Relaxed structures from a DFT study of Mo at the coincidence interface of Cu(111) with Ru(0001)

They can include metastable forms and reference structures, such as a clean host or a free molecule. Learned potentials proposed many of the starting structures, and made any amorphous part.

A periodic cell (Cu90MoRu48), relaxed in r2SCAN with the first 25 atoms held:
139
Lattice="8.8487 2.1895 0 -6.3205 6.5684 0 0 0 23.3596" pbc="T T T"
Ru 1.865 1.82 19.224
Ru -0.64 2.51 19.224
Ru 6.286 2.876 19.211
Ru 3.736 3.631 19.201
Ru 1.248 4.398 19.211
Ru -1.245 5.075 19.206
Ru 5.706 5.415 19.201
Ru -3.764 5.81 19.211
Ru 3.176 6.228 19.201
Ru -6.305 6.564 19.224
Ru 0.625 6.946 19.206
Ru -1.931 7.631 19.206
Cu 0.414 1.442 21.442
Cu 3.009 1.428 21.478
Cu 5.542 1.465 21.459
Cu 1.751 3.516 21.503
Cu -0.872 3.696 21.478
Cu 6.797 3.752 21.503
Cu 0.398 5.747 21.459
Cu -4.779 5.815 21.503
Cu -2.171 5.871 21.459
Cu 1.633 7.959 21.478
Cu 4.341 3.645 21.597
Cu -3.459 3.742 21.597
Cu 2.886 5.696 21.597
Cu 1.688 0.738 0.169
Cu -2.119 2.922 0.219
Cu 0.393 2.897 0.17
Cu 2.966 2.901 0.22
Cu 5.526 2.894 0.23
Cu 8.021 2.885 0.169
Cu -3.393 5.143 0.23
Cu -0.876 5.101 0.187
Cu 1.646 5.053 0.231
Cu -2.09 7.303 0.187
Cu 0.425 7.254 0.186
Cu 2.934 7.266 0.22
Cu 4.21 5.093 0.276
Cu -0.845 2.155 2.247
Cu 1.673 2.187 2.247
Cu -5.878 6.559 2.247
Cu -0.84 6.553 2.246
Cu 4.223 2.182 2.266
Cu 6.765 2.159 2.259
Cu -2.116 4.365 2.266
Cu 0.4 4.353 2.261
Cu 2.944 4.361 2.292
Cu 5.485 4.358 2.292
Cu 1.691 6.543 2.266
Cu -3.365 6.578 2.26
Cu 4.218 6.56 2.292
Cu 0.43 1.444 4.324
Cu 5.488 1.445 4.303
Cu 2.941 1.465 4.304
Cu -3.361 3.628 4.344
Cu -0.845 3.608 4.306
Cu 1.678 3.641 4.335
Cu 4.215 3.635 4.344
Cu 6.751 3.617 4.333
Cu -4.612 5.833 4.333
Cu -2.1 5.823 4.304
Cu 0.43 5.821 4.304
Cu 2.961 5.828 4.345
Cu 1.721 8.016 4.303
Cu -0.829 5.059 6.334
Cu -2.122 7.299 6.332
Cu 0.465 7.3 6.332
Cu 1.696 0.728 6.394
Cu -2.101 2.87 6.396
Cu 0.422 2.894 6.395
Cu 2.935 2.926 6.395
Cu 5.478 2.891 6.392
Cu 8.033 2.899 6.394
Cu -3.34 5.089 6.393
Cu 1.692 5.11 6.393
Cu 4.226 5.093 6.409
Cu 2.995 7.294 6.395
Cu 4.154 2.2 8.441
Cu 6.75 2.227 8.447
Cu -2.076 4.286 8.446
Cu -3.395 6.52 8.447
Mo -0.825 6.554 8.405
Cu 1.761 6.605 8.445
Cu -0.816 2.167 8.491
Cu 1.688 2.167 8.489
Cu 0.485 4.343 8.452
Cu 5.464 4.342 8.478
Cu 2.958 4.399 8.479
Cu 4.262 6.539 8.478
Cu -5.882 6.567 8.489
Cu 2.91 1.301 10.533
Cu 5.358 1.486 10.471
Cu -0.677 3.657 10.54
Cu -2.044 5.688 10.477
Cu 0.543 5.929 10.48
Cu 1.611 8.137 10.535
Cu 0.436 1.445 10.593
Cu -3.315 3.585 10.576
Cu 1.764 3.645 10.557
Cu 4.16 3.625 10.573
Cu 6.708 3.687 10.557
Cu -4.633 5.76 10.556
Cu 2.993 5.886 10.578
Ru 1.473 0.369 12.812
Ru 3.395 2.192 12.83
Ru 0.815 2.885 12.811
Ru 7.817 3.244 12.812
Ru -1.721 3.635 12.83
Ru 5.293 4.001 12.826
Ru 2.731 4.692 12.826
Ru 4.608 6.561 12.827
Ru 2.109 7.237 12.83
Ru 0.178 5.411 12.856
Ru -2.345 6.223 12.858
Ru -0.379 8.001 12.857
Ru 1.893 1.809 14.943
Ru -0.643 2.532 14.943
Ru 6.318 2.9 14.932
Ru 1.259 4.355 14.933
Ru -1.282 5.083 14.937
Ru -3.801 5.818 14.935
Ru 0.637 6.904 14.938
Ru -1.899 7.655 14.936
Ru 2.526 8.732 14.945
Ru 3.788 3.635 14.96
Ru 5.676 5.45 14.96
Ru 3.16 6.177 14.962
Ru 3.363 2.169 17.102
Ru 0.834 2.903 17.097
Ru 7.787 3.26 17.098
Ru -1.689 3.627 17.102
Ru 5.258 3.985 17.116
Ru 2.728 4.731 17.115
Ru 0.2 5.458 17.079
Ru -2.317 6.186 17.08
Ru 4.638 6.549 17.116
Ru -4.846 6.915 17.099
Ru 2.101 7.281 17.102
Ru -0.429 8.002 17.081

A slab (Cu90MoRu48), relaxed in r2SCAN with the first 25 atoms held:
139
Lattice="8.8487 2.1895 0 -6.3205 6.5684 0 0 0 34.05" pbc="T T F"
Ru 1.866 1.82 12.896
Ru -0.639 2.51 12.896
Ru 6.286 2.876 12.884
Ru 3.737 3.631 12.874
Ru 1.248 4.398 12.884
Ru -1.245 5.075 12.879
Ru 5.706 5.415 12.874
Ru -3.764 5.81 12.884
Ru 3.176 6.228 12.874
Ru -6.305 6.564 12.896
Ru 0.625 6.947 12.879
Ru -1.93 7.631 12.879
Cu 0.414 1.442 15.114
Cu 5.542 1.466 15.132
Cu 0.399 5.747 15.132
Cu -2.17 5.871 15.132
Cu 3.009 1.429 15.15
Cu 1.751 3.516 15.176
Cu -0.872 3.696 15.15
Cu 6.798 3.752 15.176
Cu -4.779 5.815 15.176
Cu 1.633 7.959 15.15
Cu 4.342 3.646 15.269
Cu -3.458 3.742 15.269
Cu 2.887 5.697 15.269
Ru 3.357 2.173 6.508
Ru 0.827 2.9 6.508
Ru 7.785 3.262 6.508
Ru -1.699 3.627 6.508
Ru 5.253 3.995 6.511
Ru 2.727 4.726 6.51
Ru 0.198 5.454 6.505
Ru -2.33 6.185 6.505
Ru 4.624 6.549 6.51
Ru -4.857 6.917 6.508
Ru 2.098 7.28 6.508
Ru -0.434 8.009 6.505
Ru 1.884 1.807 8.613
Ru -0.643 2.534 8.613
Ru 6.309 2.902 8.607
Ru 3.78 3.632 8.605
Ru 1.255 4.361 8.606
Ru -1.275 5.088 8.6
Ru 5.676 5.453 8.605
Ru -3.803 5.818 8.606
Ru 3.152 6.185 8.604
Ru 0.624 6.916 8.6
Ru -1.909 7.646 8.599
Ru 2.519 8.74 8.612
Ru 3.361 2.171 10.774
Ru 0.832 2.907 10.78
Ru 7.785 3.262 10.782
Ru -1.691 3.63 10.774
Ru 5.255 3.989 10.788
Ru 2.728 4.734 10.788
Ru 0.2 5.461 10.754
Ru -2.318 6.185 10.754
Ru 4.636 6.549 10.787
Ru -4.848 6.915 10.78
Ru 2.1 7.283 10.774
Ru -0.433 8.005 10.754
Cu 1.679 0.731 17.21
Cu 0.392 2.889 17.212
Cu 8.015 2.884 17.215
Cu -0.878 5.096 17.229
Cu -2.094 7.296 17.231
Cu 0.419 7.25 17.229
Cu -2.123 2.916 17.259
Cu 2.962 2.894 17.258
Cu 5.52 2.888 17.27
Cu 1.643 5.048 17.269
Cu -3.393 5.137 17.268
Cu 4.205 5.087 17.317
Cu 2.929 7.257 17.255
Cu -0.856 2.155 19.3
Cu 1.669 2.172 19.299
Cu 4.215 2.168 19.318
Cu 6.749 2.153 19.313
Cu 0.391 4.345 19.308
Cu 5.472 4.347 19.335
Cu -2.124 4.358 19.315
Cu 2.932 4.35 19.332
Cu -5.901 6.54 19.295
Cu -0.852 6.543 19.304
Cu 1.674 6.533 19.314
Cu -3.383 6.568 19.305
Cu 4.209 6.554 19.328
Cu 0.406 1.424 21.36
Cu 2.933 1.439 21.375
Cu 5.468 1.427 21.381
Cu -3.381 3.619 21.387
Cu -0.861 3.616 21.376
Cu 1.664 3.618 21.38
Cu 4.199 3.618 21.392
Cu 6.732 3.616 21.384
Cu -4.645 5.814 21.377
Cu -2.126 5.815 21.367
Cu 0.406 5.805 21.376
Cu 2.942 5.81 21.379
Cu 1.676 7.992 21.376
Cu 1.668 0.699 23.433
Cu 0.399 2.876 23.442
Cu 5.463 2.887 23.449
Cu 7.987 2.877 23.439
Cu -3.388 5.081 23.436
Cu -0.867 5.085 23.441
Cu 1.679 5.078 23.445
Cu 4.208 5.078 23.448
Cu -2.128 7.276 23.438
Cu 0.406 7.261 23.446
Cu 2.937 7.268 23.437
Cu -2.118 2.888 23.451
Cu 2.928 2.891 23.451
Cu -0.875 2.117 25.522
Cu 1.698 2.13 25.517
Cu 6.715 2.147 25.507
Cu 4.195 2.166 25.508
Cu -2.163 4.329 25.518
Cu 2.972 4.35 25.525
Cu 5.472 4.338 25.511
Cu -5.908 6.542 25.495
Cu -3.385 6.525 25.494
Cu 4.186 6.537 25.498
Cu -0.884 6.564 25.52
Cu 1.675 6.573 25.518
Mo 0.403 4.344 25.627
Cu -4.652 5.803 27.54
Cu 0.405 1.418 27.556
Cu 2.949 1.41 27.555
Cu 5.459 1.44 27.57
Cu -3.408 3.606 27.557
Cu 4.212 3.606 27.573
Cu 6.711 3.602 27.573
Cu -2.128 5.804 27.554
Cu 2.937 5.806 27.558
Cu 1.673 8.014 27.555
Cu -0.891 3.598 27.668
Cu 1.696 3.592 27.666
Cu 0.408 5.838 27.665

A slab (Cu91MoRu48), relaxed in r2SCAN with the first 25 atoms held:
140
Lattice="8.8487 2.1895 0 -6.3205 6.5684 0 0 0 34.05" pbc="T T F"
Ru 1.866 1.82 12.896
Ru -0.639 2.51 12.896
Ru 6.286 2.876 12.884
Ru 3.737 3.631 12.874
Ru 1.248 4.398 12.884
Ru -1.245 5.075 12.879
Ru 5.706 5.415 12.874
Ru -3.764 5.81 12.884
Ru 3.176 6.228 12.874
Ru -6.305 6.564 12.896
Ru 0.625 6.947 12.879
Ru -1.93 7.631 12.879
Cu 0.414 1.442 15.114
Cu 5.542 1.466 15.132
Cu 0.399 5.747 15.132
Cu -2.17 5.871 15.132
Cu 3.009 1.429 15.15
Cu 1.751 3.516 15.176
Cu -0.872 3.696 15.15
Cu 6.798 3.752 15.176
Cu -4.779 5.815 15.176
Cu 1.633 7.959 15.15
Cu 4.342 3.646 15.269
Cu -3.458 3.742 15.269
Cu 2.887 5.697 15.269
Mo -1.901 7.645 4.718
Ru 3.296 2.24 6.398
Ru -2.354 6.097 6.395
Ru -0.339 8.035 6.394
Ru 0.828 2.918 6.509
Ru 7.803 3.262 6.511
Ru -1.704 3.617 6.508
Ru 5.26 4.003 6.507
Ru 2.717 4.734 6.511
Ru 0.208 5.45 6.499
Ru 4.631 6.535 6.513
Ru -4.861 6.916 6.506
Ru 2.113 7.291 6.511
Ru 1.889 1.805 8.624
Ru -0.64 2.535 8.61
Ru 6.306 2.903 8.619
Ru 3.787 3.631 8.617
Ru 1.26 4.359 8.604
Ru -1.27 5.093 8.61
Ru 5.68 5.457 8.603
Ru -3.8 5.825 8.619
Ru 3.154 6.188 8.604
Ru 0.621 6.914 8.611
Ru -1.907 7.648 8.63
Ru 2.517 8.741 8.613
Ru -2.319 6.179 10.747
Ru -0.425 8.008 10.747
Ru 3.357 2.176 10.768
Ru 0.832 2.909 10.776
Ru 7.787 3.263 10.777
Ru -1.691 3.629 10.771
Ru 5.254 3.986 10.8
Ru 2.728 4.736 10.783
Ru 0.2 5.465 10.765
Ru 4.637 6.548 10.783
Ru -4.843 6.916 10.79
Ru 2.101 7.285 10.772
Cu 1.681 0.729 17.213
Cu 0.393 2.889 17.214
Cu 8.015 2.883 17.213
Cu -0.878 5.095 17.23
Cu 0.42 7.249 17.229
Cu -2.094 7.296 17.229
Cu -2.122 2.916 17.259
Cu 2.961 2.894 17.258
Cu 5.521 2.888 17.27
Cu 1.644 5.048 17.271
Cu -3.395 5.136 17.271
Cu 4.206 5.087 17.315
Cu 2.93 7.26 17.259
Cu 6.75 2.15 19.31
Cu -0.855 2.154 19.3
Cu 1.67 2.17 19.3
Cu 4.213 2.168 19.315
Cu 0.392 4.344 19.309
Cu 2.933 4.349 19.333
Cu 5.475 4.348 19.333
Cu -2.125 4.358 19.316
Cu -5.9 6.544 19.299
Cu -0.852 6.542 19.303
Cu 1.676 6.532 19.316
Cu 4.205 6.55 19.333
Cu -3.378 6.564 19.31
Cu 0.409 1.426 21.37
Cu 2.936 1.433 21.376
Cu 5.468 1.426 21.375
Cu -3.384 3.616 21.387
Cu -0.861 3.612 21.375
Cu 1.666 3.616 21.379
Cu 4.201 3.616 21.387
Cu 6.732 3.611 21.379
Cu -4.645 5.811 21.38
Cu -2.12 5.809 21.376
Cu 0.406 5.803 21.375
Cu 2.937 5.806 21.387
Cu 1.679 7.993 21.375
Cu 1.67 0.698 23.44
Cu -2.123 2.883 23.444
Cu 0.404 2.884 23.44
Cu 2.932 2.886 23.444
Cu 5.463 2.884 23.444
Cu 7.992 2.884 23.44
Cu -3.386 5.076 23.444
Cu -0.86 5.073 23.439
Cu 1.668 5.074 23.444
Cu 4.198 5.075 23.449
Cu -2.123 7.265 23.44
Cu 0.406 7.263 23.439
Cu 2.935 7.265 23.444
Cu -0.861 2.146 25.499
Cu 1.666 2.147 25.499
Cu 4.195 2.147 25.499
Cu 6.724 2.147 25.498
Cu -2.126 4.337 25.5
Cu 0.402 4.336 25.498
Cu 2.93 4.337 25.502
Cu 5.459 4.336 25.502
Cu -5.917 6.527 25.499
Cu -3.39 6.527 25.499
Cu -0.861 6.526 25.497
Cu 1.667 6.526 25.499
Cu 4.195 6.527 25.502
Cu 0.402 1.415 27.542
Cu 2.931 1.415 27.541
Cu 5.459 1.414 27.54
Cu -3.389 3.604 27.543
Cu -0.862 3.604 27.541
Cu 1.666 3.604 27.542
Cu 4.195 3.604 27.543
Cu 6.723 3.603 27.542
Cu -4.654 5.794 27.542
Cu -2.125 5.794 27.54
Cu 0.402 5.793 27.54
Cu 2.931 5.794 27.543
Cu 1.667 7.983 27.541

A slab (Cu91MoRu48), relaxed in r2SCAN with the first 25 atoms held:
140
Lattice="8.8487 2.1895 0 -6.3205 6.5684 0 0 0 34.05" pbc="T T F"
Ru 1.866 1.82 12.896
Ru -0.639 2.51 12.896
Ru 6.286 2.876 12.884
Ru 3.737 3.631 12.874
Ru 1.248 4.398 12.884
Ru -1.245 5.075 12.879
Ru 5.706 5.415 12.874
Ru -3.764 5.81 12.884
Ru 3.176 6.228 12.874
Ru -6.305 6.564 12.896
Ru 0.625 6.947 12.879
Ru -1.93 7.631 12.879
Cu 0.414 1.442 15.114
Cu 5.542 1.466 15.132
Cu 0.399 5.747 15.132
Cu -2.17 5.871 15.132
Cu 3.009 1.429 15.15
Cu 1.751 3.516 15.176
Cu -0.872 3.696 15.15
Cu 6.798 3.752 15.176
Cu -4.779 5.815 15.176
Cu 1.633 7.959 15.15
Cu 4.342 3.646 15.269
Cu -3.458 3.742 15.269
Cu 2.887 5.697 15.269
Mo 0.409 1.439 4.673
Ru 0.854 2.973 6.368
Ru 7.718 3.244 6.375
Ru -4.796 6.867 6.369
Ru 3.374 2.177 6.492
Ru -1.701 3.638 6.49
Ru 5.256 3.991 6.516
Ru 2.731 4.734 6.514
Ru 0.212 5.461 6.509
Ru -2.322 6.177 6.511
Ru 4.638 6.55 6.513
Ru 2.101 7.269 6.489
Ru -0.434 8.014 6.512
Ru 1.884 1.807 8.638
Ru -0.634 2.531 8.637
Ru 3.776 3.633 8.589
Ru -1.263 5.083 8.583
Ru 5.686 5.446 8.588
Ru 3.16 6.194 8.587
Ru 0.629 6.927 8.583
Ru -1.912 7.643 8.584
Ru 2.526 8.746 8.637
Ru 6.3 2.901 8.662
Ru 1.264 4.373 8.659
Ru -3.791 5.81 8.659
Ru 3.365 2.172 10.775
Ru 0.835 2.908 10.779
Ru 7.787 3.262 10.779
Ru -1.69 3.631 10.774
Ru 5.252 3.994 10.79
Ru 2.736 4.737 10.79
Ru 0.199 5.468 10.756
Ru -2.309 6.186 10.756
Ru 4.637 6.544 10.79
Ru -4.845 6.916 10.779
Ru 2.102 7.282 10.774
Ru -0.432 7.999 10.756
Cu 1.682 0.73 17.213
Cu 0.393 2.89 17.213
Cu 8.016 2.883 17.213
Cu -0.877 5.096 17.23
Cu 0.42 7.249 17.23
Cu -2.093 7.296 17.229
Cu -2.122 2.917 17.258
Cu 2.962 2.895 17.258
Cu 5.521 2.888 17.27
Cu 1.644 5.048 17.27
Cu -3.395 5.136 17.271
Cu 4.206 5.087 17.315
Cu 2.929 7.26 17.258
Cu -0.855 2.155 19.299
Cu 1.67 2.171 19.299
Cu 4.213 2.169 19.315
Cu 6.75 2.151 19.31
Cu 0.392 4.345 19.31
Cu 5.475 4.348 19.333
Cu -2.125 4.358 19.316
Cu 2.933 4.35 19.332
Cu -5.899 6.545 19.299
Cu -0.852 6.543 19.304
Cu 1.676 6.533 19.315
Cu -3.377 6.565 19.311
Cu 4.205 6.551 19.333
Cu 0.409 1.428 21.37
Cu 2.936 1.435 21.375
Cu 5.468 1.428 21.375
Cu -3.383 3.618 21.387
Cu -0.86 3.613 21.375
Cu 1.667 3.617 21.379
Cu 4.201 3.618 21.387
Cu 6.733 3.613 21.379
Cu -4.645 5.813 21.38
Cu -2.12 5.81 21.375
Cu 0.406 5.805 21.375
Cu 2.937 5.807 21.387
Cu 1.679 7.994 21.375
Cu 1.67 0.699 23.44
Cu -2.122 2.885 23.444
Cu 0.404 2.886 23.44
Cu 2.932 2.888 23.444
Cu 5.463 2.886 23.443
Cu 7.992 2.886 23.441
Cu -3.386 5.078 23.443
Cu -0.859 5.075 23.439
Cu 1.668 5.076 23.443
Cu 4.198 5.077 23.448
Cu -2.123 7.267 23.439
Cu 0.407 7.265 23.439
Cu 2.935 7.267 23.444
Cu -0.861 2.149 25.5
Cu 1.666 2.15 25.499
Cu 4.195 2.149 25.499
Cu 6.724 2.149 25.498
Cu -2.125 4.339 25.5
Cu 0.402 4.338 25.498
Cu 2.93 4.339 25.502
Cu 5.459 4.338 25.502
Cu -5.917 6.529 25.5
Cu -3.389 6.529 25.498
Cu -0.861 6.528 25.496
Cu 1.667 6.529 25.499
Cu 4.196 6.529 25.502
Cu 0.403 1.417 27.542
Cu 2.931 1.417 27.54
Cu 5.46 1.417 27.54
Cu -3.389 3.606 27.543
Cu -0.861 3.606 27.541
Cu 1.667 3.606 27.542
Cu 4.195 3.606 27.543
Cu 6.724 3.606 27.543
Cu -4.653 5.796 27.542
Cu -2.125 5.796 27.54
Cu 0.403 5.796 27.54
Cu 2.931 5.796 27.543
Cu 1.667 7.985 27.541

A slab (Cu90MoRu48, net moment 2.5 μB), relaxed in r2SCAN with the first 25 atoms held:
139
Lattice="8.8487 2.1895 0 -6.3205 6.5684 0 0 0 34.05" pbc="T T F"
Ru 1.866 1.82 12.896
Ru -0.639 2.51 12.896
Ru 6.286 2.876 12.884
Ru 3.737 3.631 12.874
Ru 1.248 4.398 12.884
Ru -1.245 5.075 12.879
Ru 5.706 5.415 12.874
Ru -3.764 5.81 12.884
Ru 3.176 6.228 12.874
Ru -6.305 6.564 12.896
Ru 0.625 6.947 12.879
Ru -1.93 7.631 12.879
Cu 0.414 1.442 15.114
Cu 5.542 1.466 15.132
Cu 0.399 5.747 15.132
Cu -2.17 5.871 15.132
Cu 3.009 1.429 15.15
Cu 1.751 3.516 15.176
Cu -0.872 3.696 15.15
Cu 6.798 3.752 15.176
Cu -4.779 5.815 15.176
Cu 1.633 7.959 15.15
Cu 4.342 3.646 15.269
Cu -3.458 3.742 15.269
Cu 2.887 5.697 15.269
Ru 3.356 2.174 6.508
Ru 0.827 2.9 6.508
Ru 7.784 3.263 6.508
Ru -1.699 3.627 6.508
Ru 5.254 3.995 6.511
Ru 2.727 4.726 6.511
Ru 0.198 5.454 6.505
Ru -2.33 6.185 6.505
Ru 4.624 6.55 6.511
Ru -4.856 6.917 6.508
Ru 2.098 7.28 6.508
Ru -0.433 8.009 6.505
Ru 1.884 1.807 8.613
Ru -0.643 2.535 8.613
Ru 6.309 2.902 8.607
Ru 3.78 3.633 8.605
Ru 1.255 4.361 8.606
Ru -1.275 5.088 8.599
Ru 5.677 5.453 8.605
Ru -3.803 5.819 8.607
Ru 3.152 6.186 8.605
Ru 0.624 6.916 8.599
Ru -1.909 7.646 8.6
Ru 2.519 8.741 8.612
Ru 3.361 2.171 10.775
Ru 0.832 2.907 10.78
Ru 7.784 3.262 10.781
Ru -1.691 3.63 10.775
Ru 5.254 3.99 10.788
Ru 2.728 4.734 10.787
Ru 0.201 5.462 10.753
Ru -2.319 6.185 10.753
Ru 4.636 6.549 10.787
Ru -4.848 6.915 10.78
Ru 2.1 7.283 10.775
Ru -0.433 8.005 10.754
Cu 1.681 0.729 17.213
Cu 0.393 2.89 17.213
Cu 8.015 2.883 17.213
Cu -0.878 5.094 17.229
Cu 0.42 7.249 17.229
Cu -2.093 7.295 17.229
Cu -2.122 2.916 17.259
Cu 2.962 2.893 17.258
Cu 5.519 2.889 17.269
Cu 1.644 5.048 17.271
Cu -3.395 5.136 17.271
Cu 4.206 5.087 17.315
Cu 2.931 7.261 17.257
Cu -0.854 2.155 19.3
Cu 1.669 2.171 19.3
Cu 4.213 2.168 19.315
Cu 6.747 2.151 19.308
Cu 0.392 4.345 19.31
Cu 2.932 4.349 19.332
Cu 5.475 4.349 19.334
Cu -2.126 4.358 19.317
Cu -5.9 6.545 19.299
Cu -0.852 6.54 19.302
Cu 1.678 6.534 19.313
Cu -3.379 6.565 19.311
Cu 4.205 6.55 19.334
Cu 0.41 1.428 21.373
Cu 2.935 1.436 21.379
Cu 5.466 1.424 21.372
Cu -3.383 3.617 21.391
Cu -0.859 3.614 21.375
Cu 1.666 3.617 21.382
Cu 4.201 3.616 21.386
Cu 6.734 3.612 21.378
Cu -4.646 5.813 21.38
Cu -2.121 5.811 21.374
Cu 0.411 5.806 21.372
Cu 2.937 5.807 21.385
Cu 1.677 7.997 21.372
Cu 1.671 0.698 23.446
Cu -2.119 2.883 23.442
Cu 0.404 2.884 23.446
Cu 5.465 2.882 23.439
Cu 7.993 2.887 23.442
Cu -3.387 5.078 23.442
Cu -0.857 5.076 23.435
Cu 1.671 5.074 23.446
Cu 4.197 5.073 23.446
Cu -2.124 7.264 23.442
Cu 0.407 7.264 23.434
Cu 2.933 7.266 23.439
Cu 2.933 2.888 23.45
Cu 1.668 2.15 25.509
Cu 4.197 2.146 25.5
Cu 6.726 2.148 25.496
Cu -0.863 2.151 25.51
Cu -2.122 4.339 25.504
Cu 0.408 4.341 25.499
Cu 2.935 4.343 25.512
Cu 5.46 4.338 25.505
Cu -5.919 6.532 25.5
Cu -3.386 6.525 25.51
Cu -0.857 6.531 25.494
Cu 1.667 6.531 25.496
Cu 4.197 6.53 25.506
Cu 5.474 1.432 27.545
Cu 0.387 5.802 27.545
Cu 1.675 7.97 27.545
Cu 0.397 1.438 27.554
Cu 2.921 1.404 27.553
Cu -0.809 3.625 27.568
Cu 1.688 3.607 27.555
Cu 4.186 3.558 27.568
Cu 6.762 3.572 27.568
Cu -4.69 5.834 27.568
Cu -2.109 5.848 27.567
Cu 2.883 5.785 27.57
Mo -3.387 3.609 27.7

A slab (Cu90MoRu48), relaxed in r2SCAN with the first 25 atoms held:
139
Lattice="8.8487 2.1895 0 -6.3205 6.5684 0 0 0 34.05" pbc="T T F"
Ru 1.866 1.82 12.896
Ru -0.639 2.51 12.896
Ru 6.286 2.876 12.884
Ru 3.737 3.631 12.874
Ru 1.248 4.398 12.884
Ru -1.245 5.075 12.879
Ru 5.706 5.415 12.874
Ru -3.764 5.81 12.884
Ru 3.176 6.228 12.874
Ru -6.305 6.564 12.896
Ru 0.625 6.947 12.879
Ru -1.93 7.631 12.879
Cu 0.414 1.442 15.114
Cu 5.542 1.466 15.132
Cu 0.399 5.747 15.132
Cu -2.17 5.871 15.132
Cu 3.009 1.429 15.15
Cu 1.751 3.516 15.176
Cu -0.872 3.696 15.15
Cu 6.798 3.752 15.176
Cu -4.779 5.815 15.176
Cu 1.633 7.959 15.15
Cu 4.342 3.646 15.269
Cu -3.458 3.742 15.269
Cu 2.887 5.697 15.269
Mo 5.681 5.46 4.722
Ru -1.606 3.649 6.399
Ru 5.229 3.906 6.401
Ru 4.56 6.616 6.403
Ru 3.361 2.158 6.511
Ru 0.841 2.909 6.511
Ru 7.793 3.258 6.503
Ru 2.72 4.724 6.509
Ru 0.215 5.451 6.508
Ru -2.324 6.193 6.501
Ru -4.867 6.922 6.508
Ru 2.095 7.296 6.511
Ru -0.441 7.998 6.506
Ru 1.884 1.807 8.612
Ru -0.645 2.531 8.625
Ru 6.313 2.907 8.618
Ru 3.782 3.637 8.616
Ru 1.253 4.36 8.607
Ru -1.279 5.088 8.611
Ru 5.678 5.451 8.639
Ru -3.796 5.817 8.62
Ru 3.156 6.182 8.618
Ru 0.625 6.915 8.598
Ru -1.907 7.649 8.598
Ru 2.524 8.738 8.611
Ru -0.433 8.003 10.749
Ru 3.361 2.169 10.77
Ru 0.835 2.908 10.777
Ru 7.782 3.264 10.792
Ru -1.683 3.631 10.768
Ru 5.252 3.984 10.781
Ru 2.732 4.736 10.798
Ru 0.203 5.462 10.75
Ru -2.317 6.182 10.766
Ru 4.632 6.554 10.78
Ru -4.848 6.916 10.777
Ru 2.1 7.285 10.771
Cu 1.681 0.73 17.213
Cu 0.393 2.89 17.213
Cu 8.016 2.883 17.214
Cu -0.878 5.096 17.231
Cu 0.42 7.249 17.23
Cu -2.094 7.296 17.23
Cu -2.121 2.917 17.258
Cu 2.962 2.894 17.257
Cu 5.521 2.888 17.271
Cu 1.644 5.048 17.271
Cu -3.396 5.137 17.27
Cu 4.206 5.087 17.314
Cu 2.93 7.26 17.259
Cu -0.856 2.155 19.299
Cu 1.669 2.17 19.299
Cu 4.213 2.169 19.316
Cu 6.75 2.151 19.311
Cu 0.389 4.344 19.309
Cu 2.932 4.349 19.332
Cu 5.475 4.349 19.333
Cu -2.128 4.358 19.317
Cu -5.9 6.543 19.299
Cu -0.854 6.543 19.305
Cu 1.674 6.531 19.317
Cu 4.205 6.548 19.334
Cu -3.379 6.563 19.31
Cu 0.408 1.426 21.366
Cu 2.936 1.436 21.372
Cu 5.468 1.429 21.376
Cu -3.385 3.618 21.395
Cu -0.865 3.613 21.376
Cu 1.664 3.617 21.376
Cu 4.201 3.621 21.387
Cu 6.733 3.614 21.38
Cu -4.644 5.81 21.379
Cu -2.123 5.811 21.377
Cu 0.404 5.805 21.376
Cu 2.937 5.805 21.388
Cu 1.68 7.993 21.376
Cu 1.671 0.696 23.433
Cu 0.4 2.882 23.433
Cu 2.931 2.89 23.438
Cu 5.463 2.892 23.443
Cu 7.993 2.884 23.438
Cu -0.867 5.071 23.437
Cu 1.665 5.072 23.441
Cu -2.125 7.267 23.437
Cu 0.406 7.264 23.437
Cu 2.94 7.26 23.442
Cu -2.126 2.884 23.455
Cu -3.387 5.073 23.454
Cu 4.199 5.076 23.46
Cu -0.87 2.15 25.498
Cu 1.665 2.148 25.484
Cu 6.719 2.148 25.489
Cu 4.197 2.151 25.486
Cu -2.146 4.326 25.534
Cu 0.397 4.338 25.484
Cu 2.935 4.342 25.5
Cu 5.458 4.36 25.539
Cu -5.917 6.523 25.486
Cu -3.389 6.52 25.497
Cu -0.861 6.523 25.487
Cu 1.668 6.53 25.489
Cu 4.215 6.516 25.538
Cu 0.398 1.422 27.536
Cu 2.926 1.411 27.536
Cu 5.462 1.423 27.536
Cu -0.839 3.604 27.508
Cu 1.671 3.605 27.536
Cu 4.179 3.584 27.511
Cu 6.736 3.584 27.512
Cu -4.666 5.819 27.51
Cu -2.115 5.818 27.509
Cu 0.392 5.795 27.536
Cu 2.905 5.794 27.512
Cu 1.67 7.977 27.538
